{"compound": "gaseous ZrCpCl3", "system": "name: trichloro(cyclopentadienyl)zirconium", "method": "binary-encounter-Bethe (BEB) theory on G0W0 levels//ωB97X-D3(BJ)", "remark": "not checked against measurements", "Maxwell-averaged electron ionisation rate coefficient ⟨σv⟩ at Te = 2 eV [m³/s]": 6e-16, "Maxwell-averaged electron ionisation rate coefficient ⟨σv⟩ at Te = 3 eV [m³/s]": 5.3e-15, "Maxwell-averaged electron ionisation rate coefficient ⟨σv⟩ at Te = 5 eV [m³/s]": 3.6e-14, "Maxwell-averaged electron ionisation rate coefficient ⟨σv⟩ at Te = 10 eV [m³/s]": 1.9e-13}
{"compound": "Ni2Al3", "space_group": "P-3m1", "system": "Br migration by the interstitial mechanism, at rest Br takes a site of Ni and pushes that atom out", "method": "PBEsol on rescaled r2SCAN geometries", "remark": "not checked against measurements; the lowest interstitial has a host atom off its site, which may take a high barrier to reach; reaching this path from the most stable site may cost more", "Em in the (001) plane (w/o ZPE) [eV]": 0.72, "activation energy for migration in the (001) plane including r2SCAN zero-point energy [eV]": 0.71}
{"compound": "reaction Ir(MeCp)* + O* → Ir* + cyclo[C(CH3)CH(O)CHCHCH]* on Ir(100)", "method": "r2SCAN+rVV10//rev-vdW-DF2", "remark": "the same calculation in rev-vdW-DF2 missed its lab check; the saddle is only one stage's, and another may be higher; DFT didn't follow the whole path", "reaction barrier referenced to the separately adsorbed reactants [eV]": 2.62}
{"compound": "AuAl2", "space_group": "Fm-3m", "system": "free-standing 0.96 nm diameter [100] nanowire, 24 atoms per repeat, as Al16Au8", "method": "r²SCAN", "bond deficit of the ideal cut normalised to the bulk bond count (r_cut = 3.12 Å) [%]": 27, "undercoordinated atom fraction (as cut, before relaxation) [%]": 75}
{"compound": "ZrSiO4", "space_group": "I41/amd", "system": "Ba on Zr's site", "method": "r²SCAN", "r_min(Ba–O), charge state q = -1 [Å]": 2.34, "displacement of Ba from the lattice site in charge state -1 [Å]": 0.03, "r_min(Ba–O), charge state q = -2 [Å]": 2.39, "displacement of Ba from the lattice site in charge state -2 [Å]": 0.00}
{"compound": "SiO2(101) (α-cristobalite, 4.9 single silanols/nm²)", "system": "reaction O-Zr(NEtMe)3* + N2H4 → O-Zr(NEtMe)2(NHNH2)* + HNEtMe (co-reactant's ligand exchange; following O-H* + Zr(NEtMe)4 → O-Zr(NEtMe)3* + HNEtMe; the grafted Zr is bonded to one O and one OH of the surface), 1.63 nm² cell", "method": "rev-vdW-DF2//r2SCAN+rVV10", "remark": "not checked against measurements; other bonds change too", "reaction energy with reactants and products at infinite separation [eV]": -1.35, "net energy change for adsorption plus surface reaction, starting from separated reactants and excluding product desorption [eV]": -1.33}
{"compound": "amorphous In-Zn oxide (In:Zn = 2:1)", "system": "O atom (neighbours In at 2.04 Å (which has 5 O), In at 2.10 Å (5 O), In at 2.10 Å (5 O); 3.03 Å from the defect) at an O vacancy (charge +2; the missing O was bonded to 4 In and 1 Zn; nearest metals Zn at 2.3 Å, In at 2.4 Å, In at 2.4 Å, In at 2.5 Å and In at 2.8 Å), 1 eV broadening, energy scale calibrated to ZnO's measured peak", "method": "r2SCAN with half a core hole", "remark": "not checked against measurements; a learned potential made the glass; includes a lasting rearrangement of the glass", "O K-edge absorption cross section at the 1st of 3 peaks [Mb]": 1.18, "O K-edge absorption cross section at the 2nd of 3 peaks [Mb]": 0.70, "absolute height of the 3rd of 3 oxygen K-edge absorption peaks [Mb]": 0.95}
{"compound": "amorphous In-Ga-Zn-O (In:Ga:Zn = 3:1:1)", "system": "O atom (bonded to 2 In and 2 Ga; 3.23 Å from the defect) at an O vacancy (charge +2; the missing O was bonded to 2 In and 1 Ga; nearest metals Ga at 1.8 Å, In at 2.0 Å, In at 2.5 Å, In at 3.4 Å and Zn at 3.5 Å)", "method": "HSE06 on r2SCAN geometries", "remark": "such values missed their lab check; a learned potential made the glass; includes a lasting rearrangement of the glass", "oxygen-17 quadrupolar coupling C_Q [MHz]": 4.13}
{"compound": "amorphous In-Ga-Zn-O (In:Ga:Zn = 3:1:2)", "system": "In atom (bonded to 6 O and 1 H; to 6 O without the defect; 2.07 Å from the defect) at an O vacancy holding two H (charge 0; as two H on metals; the missing O was bonded to 1 In and 2 Zn; nearest metals Zn at 2.0 Å, In at 2.0 Å, Zn at 2.3 Å, In at 3.2 Å and Ga at 3.5 Å)", "method": "HSE06 on r2SCAN geometries", "remark": "such values missed their lab check, which had only other elements; a learned potential made the glass", "QCC C_Q for In-115 [MHz]": -294}
{"compound": "oxygen diffusion from below toward the Ru(10-11) surface", "system": "the most weakly bound atom of an adsorbed layer of 15.1 O atoms/nm² (10 per cell), with the others left on the surface, from its most stable site 2.15 to 4.3 Å deep to that up to 2.15 Å deep", "method": "r2SCAN+rVV10 + harmonic transition-state theory on rescaled rev-vdW-DF2 geometries and vibrations", "remark": "not checked against measurements", "decadic logarithm of the 200 °C rate coefficient in s⁻¹": 2.7, "decadic logarithm of the 300 °C rate coefficient in s⁻¹": 4.5, "decadic logarithm of the 400 °C rate coefficient in s⁻¹": 5.8}
{"compound": "C_i point defect near the interface of a-Al2O3 on a-InGa3Zn2O8", "system": "0.8 Å into the amorphous InGa3Zn2O8 from interface 2, bonded to 1 Ga + 2 O at charge +2, bonded to 1 Ga + 1 In + 1 O at charge 0", "method": "r²SCAN", "remark": "one site in one model; one charge is only metastable; the glass itself may hold the carrier; the same calculation in HSE06 missed its lab check", "defect level (+1/0) above EV of a-InGa3Zn2O8 [eV]": 2.06}
{"compound": "amorphous In-Ga-Zn-O (In:Ga:Zn = 3:2:1)", "system": "O atom (bonded to 2 In and 1 Ga; 3.78 Å from the defect) at an O vacancy holding two H (charge +2; as one H on metal and a hydroxyl; the missing O was bonded to 2 In and 2 Ga; nearest metals Ga at 1.7 Å, In at 2.3 Å, In at 2.4 Å, Ga at 2.6 Å and In at 3.5 Å)", "method": "r²SCAN", "remark": "such values missed their lab check; a learned potential made the glass", "oxygen-17 quadrupolar coupling C_Q [MHz]": 5.61, "EFG asymmetry parameter η": 0.50}
{"compound": "monoclinic ScAl7N8", "space_group": "No. 8", "system": "beryllium dopant on a scandium site, an ordered alloy", "method": "DD-RSH-CAM", "remark": "a further charge may be stable; this method missed its lab check", "most positive thermodynamically stable charge state [e]": 0.00}
{"compound": "P-doped layered hexagonal Al0.67Sc0.33N, held flat, with P on 2.08% of anion sites", "system": "stress-free, one quasi-random Al32Sc16PN47 cell", "method": "r2SCAN+rVV10", "remark": "not checked against measurements", "E − Ewz [meV per formula unit]": 116.0}
{"compound": "hydroxyl-covered anatase TiO2(001) with a terminal OH density of 4.7 × 10¹⁴ cm⁻²", "system": "F atom (bonded to Si; one of 2 alike) of intact adsorbed SiF4, coverage 0.78 per nm²", "method": "r2SCAN+rVV10", "remark": "the real surface's full reconstruction is left out", "r(F-Si) [Å]": 1.57, "height z (z = 0 at the top heavy atom of the adsorbate-free surface) [Å]": 1.6}
{"compound": "zinc-blende SiGe", "space_group": "No. 216", "system": "cadmium dopant on a silicon site, an ordered alloy, charge -1, spin 1/2, about Cs symmetry", "method": "DD-PBE0 on HSE06 geometries", "remark": "sensitive to the k-mesh", "total cadmium spin population [electrons]": 0.09, "total germanium spin population [electrons]": 0.59, "total silicon spin population [electrons]": 0.31}
{"compound": "amorphous In-Zn mixed oxide with a molar In-to-Zn ratio of 1:2", "system": "O atom (of a hydroxyl; neighbours Zn at 2.05 Å (which has 4 O), Zn at 2.12 Å (4 O), In at 2.25 Å (6 O); H at 0.971 Å; 0.97 Å from the defect) at interstitial H (charge +1; as a hydroxyl; nearest metals Zn at 2.4 Å, Zn at 2.5 Å, In at 2.7 Å, In at 2.7 Å and Zn at 3.0 Å)", "method": "HSE06 on r2SCAN geometries", "remark": "such values missed their lab check; a learned potential made the glass", "oxygen-17 quadrupolar coupling C_Q [MHz]": -5.77, "EFG asymmetry parameter η": 0.22}
{"compound": "dissociation step *CH3NH2 → *CH3 + *NH2 on the (111) facet of Pt", "method": "optB88-vdW//rev-vdW-DF2", "remark": "not checked against measurements", "reaction energy with each species adsorbed separately [eV]": 0.43}
{"compound": "regular Si atom (as a self-trapping site) near the interface of amorphous HfO2 on amorphous SiO2", "system": "2.2 Å into the amorphous SiO2 from interface 1, at a site bonded to 4 O", "method": "TASK", "remark": "one site in one model; one charge is only metastable; the same calculation in HSE06 missed its lab check", "defect level (0/-1) above EV of a-HfO2 [eV]": 5.41}
{"compound": "interstitial O near the interfaces of HfO2 on an interfacial SiO2 layer on Si(001)", "system": "0.1 Å into the amorphous SiO2 from interface 2, the first interface of SiO2 with HfO2, bonded to 1 Hf + 1 O + 1 Si at charge 0, bonded to 1 Hf + 1 Si at charge -2", "method": "HSE", "remark": "one site in one model; the defect moves or rebonds away from this site; its depth differs with its charge; this method missed its lab check", "effective electron correlation energy, U_eff, of the defect in charge state -1 [eV]": -2.11}
{"compound": "protonolysis reaction AlH(CH3)F(g) + HF(g) → AlHF2(g) + CH4(g)", "method": "transition-state theory with Eckart tunneling on PW6B95-D3(BJ)//ωB97X-D3(BJ)", "remark": "the same calculation in ωB97M-V missed its lab check on rates; overstated, as the saddle lies below the reactants", "log10 of the high-pressure-limit rate constant (cm³ molecule⁻¹ s⁻¹) at 100 °C": -10.5, "log10 of the high-pressure-limit rate constant (cm³ molecule⁻¹ s⁻¹) at 200 °C": -11.0, "log10 of the high-pressure-limit rate constant (cm³ molecule⁻¹ s⁻¹) at 300 °C": -11.3, "log10 of the high-pressure-limit rate constant (cm³ molecule⁻¹ s⁻¹) at 400 °C": -11.5}
{"compound": "the aqueous cleavage of the Si-N bond of Si(NH2)3-NH2 (a cluster model of silicon nitride) by OH⁻", "system": "1 further explicit water, etchant at 1 mol/L, associative path", "method": "ωB97M-V/SMD//B3LYP-D4", "remark": "this method missed its lab check; with so few waters the separated reactants lie too high, so the etchant seems too reactive", "electronic energy change from the separated reactants to the first transition state (forming the Si-O bond) [kJ mol⁻¹]": 13.1, "ΔE_elec of the first intermediate (adduct) vs. separated reactants [kJ mol⁻¹]": -23.7, "electronic energy change from the isolated reactants to transition state 2 (hydrogen transfer) [kJ mol⁻¹]": -15.8, "relative electronic energy of the second intermediate (adduct, separated reactants set to zero) [kJ mol⁻¹]": -31.9, "electronic energy of INT3 (adduct) relative to the separated reactants [kJ mol⁻¹]": -33.6, "ΔEel of the Si–N bond-breaking transition state TS3 vs. separated reactants [kJ mol⁻¹]": -11.7}
{"compound": "amorphous In-Ga mixed oxide with a molar In-to-Ga ratio of 1:2", "system": "In atom (bonded to 5 O; to 6 O without the defect; 3.60 Å from the defect) at interstitial H (charge -1; as H on metal; nearest metals Ga at 1.7 Å, In at 1.9 Å, Ga at 3.1 Å, Ga at 3.2 Å and In at 3.2 Å)", "method": "HSE06 on r2SCAN geometries", "remark": "such values missed their lab check, which had only other elements; a learned potential made the glass; usually not the lowest form at this charge; includes a lasting rearrangement of the glass", "QCC C_Q for In-115 [MHz]": 338}
{"compound": "amorphous silicon oxycarbide with 9% C and no H (modelled as Si42C10O64)", "system": "reaction Si-C + CH3OH → Si-OCH3 + H-C of one molecule with one Si-C bond, at one 1.94 Å bond picked for a low transition state, with the attacked Si bonded to 3 O and 1 C, and the leaving C to 4 Si at angles of 106°, 110° and 114° to the bond", "method": "rev-vdW-DF2 on r2SCAN+rVV10 geometries", "remark": "not checked against measurements; the glass is a bond-switching model", "E(pre-reaction complex) − E(empty glass) − E(free molecule) [eV]": -0.67}